Calculations on a Mg dopant on a Si site (Mg_Si) in tetragonal ordered Ge0.25Si0.75 [P-4m2, #115] (ordered alloy, Wyckoff position 2g with 2 Si and 2 Ge neighbors at an average distance of 2.38 Å) with r2SCAN with HSE06 band edges (remark: a charge may not be stable; a further charge may be stable; this method missed its lab check) yield a highest stable defect charge state of 0.00 e and a lowest value of q among the stable charge states of -2 e. With HSE, we obtain for a Ga dopant on a Mg site (Ga_Mg) in cubic ordered Mg0.125Zn0.875Se [F-43m, #216] (chemically ordered alloy) (remark: this method missed its lab check) a highest stable defect charge state of 1 e and a lowest value of q among the stable charge states of 0.00 e.